Simulation summary

[r²SCAN] KBiTe2 (R-3m): ΔEf = -0.74 eV per atom